F-43m SiGe containing 7.3×10²⁰ cm⁻³ of Cd_Ge defects (3.12% of Ge sites), ordered alloy, periodic array of neutral dopants, at the undoped r2SCAN lattice, no spin-orbit coupling / HSE06 on r2SCAN geometries (remark: not checked against measurements; unreliable, as the coarse k-mesh may polarize the carriers falsely; its carriers are neither clearly free nor bound) / spin splitting of the conduction band edge (minority minus majority) 0.016 eV
P-4m2 phase of Si₃Ge with cadmium substituted for 6.25% of its germanium atoms (7.5×10²⁰ dopants per cm³), ordered alloy, periodic array of neutral dopants, at the undoped r2SCAN lattice, no spin-orbit coupling / HSE06 on r2SCAN geometries (remark: not checked against measurements; unreliable, as the coarse k-mesh may polarize the carriers falsely; its carriers are neither clearly free nor bound) / spin splitting of the conduction band edge (minority minus majority) 0.010 eV